Computed values

bulk Janus 3R-MoSSe, -2% strain applied along the [11-20] axis by rev-vdW-DF2 → average volume per atom 19 Å³ per atom
ordered NbAs0.25P0.75 in #25, (001) biaxial strain, ε = +1% by DFT-LDA → theoretical energy band gap 0.0 eV